{"formula": "Co3O4", "sg": "Fd-3m", "xc": "DFT (PBE)", "remark": "doubtful: a missing or small moment may come from starting with too little spin, or none", "lattice parameter a [Å]": 8.033, "measured": "a = 8.126 Å (spinel)"}
{"formula": "GdCo3B2", "sg": "P6/mmm", "case": "C substituting for B, 25% C", "xc": "DFT-LDA", "remark": "doubtful", "lattice parameter a [Å]": 4.912, "unit cell dimension c [Å]": 2.917, "average of the 6 shortest interatomic distances from the doping site [Å]": 1.985, "relative change in mean atomic volume [%]": -1.319}